Calculations on tetragonal ordered Ba0.5Ca0.5Te (P4/mmm) with PBEsol yield an E_f of -1.6 eV per atom.